Task: estimate the r2SCAN+rVV10 result for Li2BeMo2Si3N8 (P63/mmc).
Answer: modulus of rigidity (G) 142 GPa and elastic modulus 344 GPa

Task: estimate the r2SCAN+rVV10 result for cubic KCu$_{3}$Ge$_{4}$Si$_{3}$S$_{12}$ (P$\bar{4}$3n).
Answer: modulus of rigidity (G) 23 GPa and elastic modulus 58 GPa

Task: estimate the r2SCAN+rVV10 result for a tetragonal ordered HfPtSn$_{0.5}$Ge$_{0.5}$(100) slab (I$\bar{4}$2d).
Answer: surface energy σ 2.3 J m-2

Q: What does r2SCAN give for trigonal lithium zirconium nitride Li$_{2}$Zr$_{3}$N$_{4}$ (P$\bar{3}$m1)?
A: The magnetic moment is 0.0 μ_B/atom.